Simulation summary

| compound | space group | theory | result |
|---|---|---|---|
| rhombohedral Cs$_{4}$Te$_{8}$UY$_{3}$ | R-3m | r2SCAN+rVV10 | magnetic polarization J 0.055 T |
| tetragonal AgAlLa$_{4}$ | P4/mmm | r²SCAN | magnetic polarization J 0.15 T; spin polarization at E$_{F}$ 4 % |
| ScHf2Ir4Zn | R-3m | r²SCAN | magnetic polarization J 0.079 T; spin polarization at E$_{F}$ 63 % |
| triclinic Cl$_{8}$KNpSn$_{2}$ | P-1 | r2SCAN+U | magnetic polarization J 0.12 T |